First-principles data

We ran ωB97X-D3(BJ) on the gas-phase reaction SiCl3(CH2CH2CH3) + Si(OCH3)(OSiH3)3 → SiCl2(OCH3)(CH2CH2CH3) + SiCl(OSiH3)3 (second reactant: a molecular model of a methoxy group; surface modeled: silica) and found that its reaction entropy at 298 K and 1 bar is 2.4 J/(mol K) and its zero-point contribution to the reaction enthalpy is 0.2 kJ/mol.
We ran LDA on perovskite SrTiO3 with 1 Ti replaced by Zr in a supercell of 4 formula units ((111) film at 0% biaxial strain, space group P1, pseudocubic axes a ≤ b ≤ c, single domain at 0 K and fixed strain) (remark: the same calculation in r2SCAN+rVV10 missed its lab check; a very soft mode makes the permittivity uncertain normal to the film; for one orientation of the dopants; the cell is polar, so this may be a frozen ferroelectric's response; omits the quantum motion that keeps real SrTiO3 non-polar) and found that its mean static permittivity is 129, its static permittivity normal to the film is 124, its static permittivity along a is 178, its static permittivity along b is 153 and its static permittivity along c is 56.5.